## InV5O12 (space group C2/c)
r2SCAN+U results
shear elastic modulus: 53 GPa
Young's modulus: 134 GPa

## Ag5SbPON (space group P1)
r2SCAN+rVV10 results
mass per unit volume: 7.98 g/cm3
energy above the convex hull of competing phases: 82 meV atom⁻¹
E_coh: 3.67 eV/atom
density of states at the Fermi energy: 0.24 per eV per atom